DFT results

AlH(N(CH3)3)* → AlH* + N(CH3)3* on the Ru(0001) surface by harmonic transition-state theory on r2SCAN+rVV10//rev-vdW-DF2 (remark: the same calculation in rev-vdW-DF2 missed its lab check on barriers) → decadic logarithm of the forward rate coefficient in s⁻¹ at 200 °C -0.8, decadic logarithm of the forward rate coefficient in s⁻¹ at 300 °C 1.7, decadic logarithm of the forward rate coefficient in s⁻¹ at 400 °C 3.4, log10 of the reverse reaction rate per site in s⁻¹ at unit coverages and 300 °C 5.8
elementary step *MoF6 + *AlH3 → *MoF5 + *AlH3F on the Mo(110) surface by harmonic transition-state theory on RPBE//rev-vdW-DF2 (remark: an adsorbed state has a lower form, perhaps behind a barrier; only an estimate, as no saddle converged; a reactant or product has no intact minimum; further bonds break past the saddle) → 200 °C forward rate constant per site at unit coverages, log10(k/s⁻¹) -0.8, 300 °C forward rate constant per site at unit coverages, log10(k/s⁻¹) 1.5, 400 °C forward rate constant per site at unit coverages, log10(k/s⁻¹) 3.1